Simulation summary

wurtzite GaN with 4.17% Ca and 4.17% Si on the cation sublattice (fully relaxed Ga44Ca2Si2N48 supercell, one special quasi-random structure) was studied in r2SCAN (remark: not checked against measurements), where its piezoelectrically stiffened longitudinal sound velocity along the c axis equals 8.05 km/s. Within PBEsol, scandium-doped wurtzite AlN (16.7% of cation sites) with dopants filling consecutive basal planes in turn (relaxed lattice, Al40Sc8N48 simulation cell) is found to have a piezoelectrically stiffened longitudinal sound velocity along the c axis of 9.82 km/s. wurtzite AlN with Zn on 16.7% of the cation sites and V on 8.33% of the cation sites (stress-free, one quasi-random Al36Zn8V4N48 cell) was studied in r2SCAN (remark: the gap is narrow, which makes responses unsure), where its piezoelectrically stiffened longitudinal sound velocity along the c axis equals 9.66 km/s. Within r2SCAN, wurtzite AlN with 12.5% Zn and 4.17% Mo on the cation sublattice (fully relaxed Al40Zn6Mo2N48 supercell, one special quasi-random structure) is found to have a piezoelectrically stiffened longitudinal sound velocity along the c axis of 9.59 km/s. Within LDA, wurtzite AlN doped with 8.33% B on the cation sites ((0001) film, -3% biaxial strain, one Al44B4N48 SQS) (remark: not checked against measurements) is found to have a piezoelectrically stiffened longitudinal sound velocity along the c axis of 11.71 km/s. wurtzite AlN doped with 33.3% In on the cation sites (fully relaxed Al32In16N48 supercell, one special quasi-random structure) was studied in r2SCAN, where its piezoelectrically stiffened longitudinal sound velocity along the c axis equals 8.45 km/s. wurtzite AlN with Mg on 16.7% of the cation sites and Ti on 16.7% of the cation sites (stress-free, one quasi-random Al32Mg8Ti8N48 cell) was studied in PBEsol, where its piezoelectrically stiffened longitudinal sound velocity along the c axis equals 9.04 km/s. Within r2SCAN+rVV10, wurtzite Al0.83Sc0.17N doped with 2.08% La on the cation sites (fully relaxed Al39Sc8LaN48 supercell, one special quasi-random structure) is found to have a piezoelectrically stiffened longitudinal sound velocity along the c axis of 9.60 km/s. wurtzite ZnO doped with 41.7% Mg on the cation sites (fully relaxed Zn28Mg20O48 supercell, one special quasi-random structure) was studied in PBEsol (remark: not checked against measurements), where its piezoelectrically stiffened longitudinal sound velocity along the c axis equals 6.80 km/s. Within r2SCAN+rVV10, wurtzite GaN with Sc on 25% of the cation sites ((0001) film at -1% biaxial strain, one quasi-random Ga36Sc12N48 cell) (remark: not checked against measurements) is found to have a piezoelectrically stiffened longitudinal sound velocity along the c axis of 7.52 km/s. wurtzite AlN with 8.33% Mg and 8.33% Si on the cation sublattice ((0001) film, -2% biaxial strain, one Al40Mg4Si4N48 SQS) was studied in PBEsol (remark: not checked against measurements), where its piezoelectrically stiffened longitudinal sound velocity along the c axis equals 11.06 km/s. Within r2SCAN+rVV10, w-AlN with 6.25% Si and 2.08% compensating vacancies on the cation sublattice ((0001) film, +3% biaxial strain, one Al44Si3N48 SQS) (remark: not checked against measurements) is found to have a piezoelectrically stiffened longitudinal sound velocity along the c axis of 10.36 km/s. wurtzite AlN with Ca on 8.33% of the cation sites and Ti on 8.33% of the cation sites ((0001) film at +1% biaxial strain, one quasi-random Al40Ca4Ti4N48 cell) was studied in r2SCAN (remark: not checked against measurements), where its piezoelectrically stiffened longitudinal sound velocity along the c axis equals 9.71 km/s. wurtzite Al0.67Sc0.33N doped with 2.08% La on the cation sites (fully relaxed Al31Sc16LaN48 supercell, one special quasi-random structure) was studied in LDA, where its piezoelectrically stiffened longitudinal sound velocity along the c axis equals 8.42 km/s. Within r2SCAN+rVV10, wurtzite AlN with 4.17% Ca and 4.17% Zr on the cation sublattice (fully relaxed Al44Ca2Zr2N48 supercell, one special quasi-random structure) is found to have a piezoelectrically stiffened longitudinal sound velocity along the c axis of 10.29 km/s. Within LDA, wurtzite GaN doped with 41.7% Sc on the cation sites ((0001) film, -1% biaxial strain, one Ga28Sc20N48 SQS) (remark: not checked against measurements) is found to have a piezoelectrically stiffened longitudinal sound velocity along the c axis of 7.00 km/s. wurtzite AlN with B on 12.5% of the cation sites and La on 12.5% of the cation sites (stress-free, one quasi-random Al36B6La6N48 cell) was studied in LDA, where its piezoelectrically stiffened longitudinal sound velocity along the c axis equals 8.72 km/s. Within LDA, w-ZnO ((0001) film, biaxial in-plane strain of +1%) (remark: not checked against measurements) is found to have a piezoelectrically stiffened longitudinal sound velocity along the c axis of 6.38 km/s. wurtzite AlN doped with 16.7% Ga on the cation sites (fully relaxed Al40Ga8N48 supercell, one special quasi-random structure) was studied in HSE06, where its piezoelectrically stiffened longitudinal sound velocity along the c axis equals 10.44 km/s. Within r2SCAN+rVV10, w-AlN with 18.8% Zr and 6.25% compensating vacancies on the cation sublattice (fully relaxed Al36Zr9N48 supercell, one special quasi-random structure) is found to have a piezoelectrically stiffened longitudinal sound velocity along the c axis of 8.62 km/s. Within PBEsol, wurtzite ZnO doped with 16.7% Mg on the cation sites ((0001) film, +2% biaxial strain, one Zn40Mg8O48 SQS) (remark: not checked against measurements) is found to have a piezoelectrically stiffened longitudinal sound velocity along the c axis of 6.10 km/s. wurtzite AlN with 16.7% Mg and 16.7% Zr on the cation sublattice ((0001) film, 0% biaxial strain, one Al32Mg8Zr8N48 SQS) was studied in PBEsol (remark: not checked against measurements), where its piezoelectrically stiffened longitudinal sound velocity along the c axis equals 8.38 km/s. Within LDA, wurtzite GaN with 8.33% Mg and 8.33% Ti on the cation sublattice ((0001) film, +2% biaxial strain, one Ga40Mg4Ti4N48 SQS) (remark: not checked against measurements) is found to have a piezoelectrically stiffened longitudinal sound velocity along the c axis of 7.52 km/s. Within PBEsol, wurtzite GaN with 8.33% Mg and 8.33% Hf on the cation sublattice ((0001) film, +2% biaxial strain, one Ga40Mg4Hf4N48 SQS) (remark: not checked against measurements) is found to have a piezoelectrically stiffened longitudinal sound velocity along the c axis of 6.88 km/s. hexagonal wurtzite Zn0.67Mg0.33O with 2.08% anion-site S doping (fully relaxed Zn32Mg16O47S supercell, one special quasi-random structure) was studied in LDA (remark: not checked against measurements), where its piezoelectrically stiffened longitudinal sound velocity along the c axis equals 6.84 km/s. wurtzite Al0.83Sc0.17N with compensating vacancies on 4.17% of the cation sites and compensating vacancies on 4.17% of the N sites (stress-free, one quasi-random Al38Sc8N46 cell) was studied in LDA, where its piezoelectrically stiffened longitudinal sound velocity along the c axis equals 8.62 km/s. Within HSE06, wurtzite AlN with 8.33% Ca and 8.33% Si on the cation sublattice (fully relaxed Al40Ca4Si4N48 supercell, one special quasi-random structure) is found to have a piezoelectrically stiffened longitudinal sound velocity along the c axis of 10.47 km/s. Within r2SCAN, wurtzite AlN with an In cation site fraction of 16.7% and every dopant column along c fully occupied (relaxed lattice, Al40In8N48 simulation cell) is found to have a piezoelectrically stiffened longitudinal sound velocity along the c axis of 9.58 km/s. Within HSE06, wurtzite Al0.75Sc0.25N doped with 8.33% Lu on the cation sites (fully relaxed Al32Sc12Lu4N48 supercell, one special quasi-random structure) is found to have a piezoelectrically stiffened longitudinal sound velocity along the c axis of 8.12 km/s. Within LDA, wurtzite ZnO doped with 66.7% Mg on the cation sites ((0001) film, -1% biaxial strain, one Mg32Zn16O48 SQS) (remark: not checked against measurements) is found to have a piezoelectrically stiffened longitudinal sound velocity along the c axis of 7.59 km/s. Within LDA, wurtzite AlN with 25% Zn and 25% Ti on the cation sublattice (fully relaxed Al24Zn12Ti12N48 supercell, one special quasi-random structure) is found to have a piezoelectrically stiffened longitudinal sound velocity along the c axis of 8.17 km/s. Within LDA, wz-Al0.67Sc0.33N containing compensating V_cation (2.08% of cation sites) and V_N (2.08% of N sites) (fully relaxed Al31Sc16N47 supercell, one special quasi-random structure) is found to have a piezoelectrically stiffened longitudinal sound velocity along the c axis of 8.13 km/s.